Calculated properties

1. amorphous indium gallium oxide with an atomic In:Ga ratio of 1:2, In atom (with a share of the trapped electrons; neighbours O at 2.09, 2.14 and 2.22 Å; nearest metal In at 2.83 Å; 1.82 Å from the defect) at an O vacancy holding one H (charge -1; as H on metal; the missing O was bonded to 2 In and 2 Ga; nearest metals In at 1.8 Å, Ga at 2.0 Å, In at 2.1 Å, Ga at 2.5 Å and Ga at 3.7 Å): r²SCAN (remark: not checked against measurements; a learned potential made the glass; metals trap two of the electrons, and in HSE06 such forms are almost never as stable as charge +1; without the cell's charged background, about 0.2 eV higher per unit of positive charge; with the core hole its sign may differ) initial-state In 1s core-level binding energy shift relative to the In average in the defect-free film -0.01 eV, In 1s binding energy shift in the initial-state approximation, relative to the same atom without the defect -0.28 eV
2. gaseous RhCl(CO), name: carbonylchlororhodium: binary-encounter-Bethe (BEB) theory on G0W0 levels//ωB97X-D3(BJ) (remark: not checked against measurements; a ground state's spin is unsure) Maxwellian electron-impact ionization rate coefficient at T_e = 2 eV 3.9e-16 m³/s, Maxwellian electron-impact ionization rate coefficient at T_e = 3 eV 3.1e-15 m³/s, Maxwellian electron-impact ionization rate coefficient at T_e = 5 eV 1.9e-14 m³/s, Maxwellian electron-impact ionization rate coefficient at T_e = 10 eV 9e-14 m³/s
3. amorphous InGaZnO4 (a-InGaZnO4), Ga atom (neighbours O at 1.83, 1.90 and 1.91 Å; H at 1.52 Å; nearest metal Zn at 2.85 Å; 1.52 Å from the defect) at an O vacancy holding one H (charge -1; as H on metal; the missing O was bonded to 1 In, 1 Ga and 1 Zn; nearest metals Zn at 1.7 Å, In at 1.9 Å, Ga at 2.3 Å, Ga at 2.6 Å and Ga at 3.1 Å): LAK ΔSCF on r2SCAN geometries (remark: not checked against measurements; a learned potential made the glass; it may ionize in a larger cell; metals trap two of the electrons, and in HSE06 such forms are almost never as stable as charge +1; without the cell's charged background, about 0.2 eV higher per unit of positive charge) Ga 2p BE shift vs. mean Ga BE of the defect-free film -0.36 eV
4. fluorinated monoclinic HfO2(-111) surface (18.3 F/nm²), surface F atom (bonded to Hf, and to Mo of the adsorbate; level with the adsorbate-free surface's top heavy atom) beside intact adsorbed MoOCl4, surface coverage 0.76 nm⁻²: r2SCAN on r2SCAN+rVV10 geometries (remark: the surface is metastable, as it has a lower form) Q_Bader of F (ground state) -0.71 e, Bader charge on core-ionised F, counting the hole's positive charge 0.00 e
5. MoC (P-6m2), Fe_C, Δμ_i ≤ 0 and vacancy E_f ≥ 0 as the only bounds on the rich limits, no limits from other compounds: RPBE on r2SCAN geometries (remark: not checked against measurements) solution energy of Fe under Mo-rich conditions, relative to bulk Fe 4.05 eV, solution energy of Fe under C-rich conditions, relative to bulk Fe 4.42 eV
6. wurtzite ZnO (P63mc), Cu on Zn's site next to In on Zn's site, charge +1, spin 1/2, about C1 symmetry, nucleus: Cu with 4 O at 1.91 to 2.14 Å, part of the defect and with the most spin: PBEsol on HSE06 geometries (remark: transition-metal guests' couplings missed their lab check; much of the isotropic part may be the PAW potential's error; the orbital term is left out, and may be large) copper-63 isotropic hyperfine parameter -141 MHz
7. symmetrically dimerized bare diamond(100)(2×1) surface, surface C atom (bonded to 3 C, and to O of the adsorbate; 0.1 Å above the adsorbate-free surface's top heavy atom) beside reacted H2O (split into OH (on C) and H (on C)), surface coverage 0.99 nm⁻²: r2SCAN on r2SCAN+rVV10 geometries (remark: other products may be lower) Q_Bader of C (ground state) 0.61 e, Bader charge on core-ionised C, counting the hole's positive charge -0.40 e
8. gaseous MgCl(OiPr), name: chloro(isopropoxo)magnesium: binary-encounter-Bethe (BEB) theory on G0W0 levels//ωB97X-D3(BJ) (remark: not checked against measurements) total cross section for ionization by electron impact at 10 eV 0.00311 Å², total cross section for ionization by electron impact at 12 eV 0.482 Å², total cross section for ionization by electron impact at 15 eV 2.45 Å², total cross section for ionization by electron impact at 20 eV 6.38 Å², total cross section for ionization by electron impact at 30 eV 11.7 Å², total cross section for ionization by electron impact at 50 eV 16.0 Å²
9. reaction cyclo[CH2CHCHCHCHCH]* → C6H6* + H* on Al/Ru-terminated RuAl(110): harmonic transition-state theory on RPBE//rev-vdW-DF2 lg(k_fwd/s⁻¹) at 200 °C 7.2, lg(k_fwd/s⁻¹) at 300 °C 8.3, lg(k_fwd/s⁻¹) at 400 °C 9.1, log10(k_rev/s⁻¹) at 300 °C, per site at unit coverages 4.0
10. P replacing Al at the coincidence heterointerface of Al3Sc(111) and the Ti-terminated (111) face of TiN, Γ = 1/0.87 atoms/nm², 1:4 interface supercell, twisted by 0°, TiN lattice strained -3.4% and -3.4%: GGA-PBEsol (remark: not checked against measurements; an idealized interface, with no sites tried inside the TiN) E_seg at the most stable segregation site, relative to a substitutional site in bulk Al3Sc (negative if bound) -0.62 eV
11. C-type La2O3, S_O, Δμ_i = 0 for all elements, relative to the elemental phases: HSE (remark: an unsure finite-size correction; not checked against measurements) defect formation energy ΔH_D,q (q = +6, E_F = E_V) -6.21 eV
12. densified amorphous SiO2, reaction Si-O + HCl → Si-Cl + H-O of one molecule with one Si-O bond, at the bond with the lowest transition state found: rev-vdW-DF2 on r2SCAN+rVV10 geometries (remark: barely checked against measurements; the glass is a bond-switching model; probably about 0.2 eV too low, to judge by coupled cluster on molecules; a higher saddle may lie on the way) activation energy relative to the molecule's lowest-energy state next to the bond 0.61 eV
13. BiSbTe3 (P2/m), P_Te, ordered-alloy host, defect on the 2n Wyckoff position with 1 Sb and 2 Bi neighbours (mean distance 3.04 Å): DD-RSH-CAM distance between P and its nearest neighbor Sb in the -1 charge state 2.61 Å, off-center distance of the P dopant, charge state -1 0.19 Å
14. hydroxylated monoclinic ZrO2(-111), with 4.5 bridging OH per nm², surface O atom (bonded to H and Zr, and to Mg of the adsorbate; 0.5 Å above the adsorbate-free surface's top heavy atom) beside intact adsorbed MgCp2, coverage 0.75 per nm²: r2SCAN on r2SCAN+rVV10 geometries (remark: partly dissociated, with a bond stretched by over 18%; a bond of the surface opens) Q_Bader of O (ground state) -1.35 e, Bader charge on core-ionised O, counting the hole's positive charge -0.90 e
15. rutile TiO2 (P42/mnm), Fe on Ti's site, net spin 4 μB at charge 0 and 5 μB at charge -1: DD-r2SCAN + one-dimensional multiphonon theory with HSE06 coupling (remark: depends on the cell's size; the host also self-traps holes; from an extrapolated curve; other routes probably dominate; such values missed their lab check badly, and real capture can be far faster) direct NMP hole capture cross section, 300 K, charge state -1 1.9e-17 cm²
16. amorphous gallium zinc oxide with an atomic Ga:Zn ratio of 1:5, O atom (neighbours Zn at 1.91 Å (which has 4 O), Zn at 1.93 Å (4 O), Zn at 1.95 Å (4 O)), quenched sample no. 7, free of defects, convolved with a 1 eV broadening function, energies calibrated on the observed peak of ZnO: r2SCAN with a full core hole (remark: not checked against measurements; a learned potential made the glass) O K-edge σ_abs at peak 1 of 5 0.79 Mb, absolute height of the 2nd of 5 peaks in the oxygen K-edge absorption spectrum 0.74 Mb, σ_peak (O K-edge XAS, peak 3 of 5) 0.88 Mb, σ_abs at the 4th of 5 O K-edge maxima 0.72 Mb, σ_abs at the 5th of 5 O K-edge maxima 0.36 Mb
17. elementary step Si3H8(ads) → SiH3SiHSiH3(ads) + H(ads) on CsCl-structured RuSi(110) terminated by both Ru and Si, at CO precoverage of 6.2 nm⁻², cell cross-section 0.97 nm^2: harmonic transition-state theory on RPBE//rev-vdW-DF2 (remark: an adsorbed state may be short-lived; the barrier may be too high, as the path starts above the reactants' lowest state) log10(k_rev/s⁻¹) at 300 °C, per site at unit coverages 5.1
18. ordered Hf0.5Zr0.5O2 (Pc), Al_Zr-W_Hf pair, polar orthorhombic phase, Hf and Zr in alternate (001) planes, charge 0, spin 1/2, about C1 symmetry, nucleus: Hf with 7 O at 2.03 to 2.35 Å, 3.51 Å from the atom with the most spin: r2SCAN on HSE06 geometries local spin population from Voronoi analysis 0.003 electrons
19. ordered GeSe0.75S0.25 (P-1), Ru_i, alloy with ordered site occupancies: HSE (remark: a lower state may be missing; less sure for a partly filled d or f shell; a charge may not be stable; this method missed its lab check) (+2/+1) charge transition level above the VBM 0.60 eV, (+2/+1) charge transition level below the CBM 0.86 eV, (+1/0) charge transition level above the VBM 0.65 eV, (+1/0) charge transition level below the CBM 0.81 eV, (0/-1) charge transition level above the VBM 0.83 eV, (0/-1) charge transition level below the CBM 0.63 eV
20. SiH2(GeH3)-GeH3 + HO2⁻ reaction in aqueous solution (Si–Ge bond oxidation, SiGe cluster model), no extra waters treated explicitly, 1 molar etchant, oxidation in multiple steps: ωB97M-V/SMD//B3LYP-D4 (remark: this method missed its lab check; with so few waters the separated reactants lie too high, so the etchant seems too reactive) E_el(reactant complex) − E_el(separated reactants) -11.9 kJ mol⁻¹, electronic energy ΔE of the addition intermediate referenced to the free reactants -55.4 kJ mol⁻¹, E_el(TS2) − E_el(separated reactants) for Ge-O bond formation and Si-Ge and O-O bond cleavage -20.2 kJ mol⁻¹, ΔE_elec of the product complex vs. separated reactants -473.1 kJ mol⁻¹
21. a-InGaZnO (In:Ga:Zn = 3:2:1), In atom (bonded to 6 O at 2.11 to 2.23 Å), undefected host, quenched structure no. 5: HSE06 on r2SCAN geometries (remark: such values missed their lab check, which had only other elements; a learned potential made the glass; the sign means little, as η is near 1) ¹¹⁵In NQCC (C_Q) -58 MHz
22. MFM capacitor at V = 0 (film: Pca21 ZrO2 (001), both electrodes: W (110)), 8 cation planes thick, bcc W strained to fit the film, abrupt single-domain model, polarization counted from cubic fluorite, with 1/2 O added for each outermost cation at its top interface, polarized away from the top interface: PBEsol with a finer k-mesh on r2SCAN+rVV10 geometries (remark: not checked against measurements; includes any change in the interface's reconstruction) energy relative to the stoichiometric interface (O2 reference at 0 K, uncorrected) -3.92 eV per O added
23. V2AlC (P63/mmc), N_i, most stable position, N coordination: 3 Al + 2 V: r²SCAN (remark: rough, from a coarse k-mesh) Ω_rel 4.0 Å^3
24. aqueous-phase scission of the silicon–oxygen bond in Si(OSiH3)2F-OSiH3 (a molecular model for SiO2) by the F⁻ ion, 3 additional explicit water molecules, 1 M etchant, associative mechanism: ωB97M-V/SMD//B3LYP-D4 (remark: this method missed its lab check; rough, as its top isn't a saddle) contribution of the gas-phase electronic energy to Δ‡G at T = 25 °C -73.2 kJ mol⁻¹, continuum solvation term of the activation Gibbs energy ΔG‡ at 25 °C 67.3 kJ mol⁻¹, zero-point vibrational energy (ZPVE) contribution to the Gibbs energy of activation at 25 °C 11.4 kJ mol⁻¹, thermal enthalpy component of the free energy barrier at 25 °C -5.9 kJ mol⁻¹, −TΔS‡ at 25 °C 73.3 kJ mol⁻¹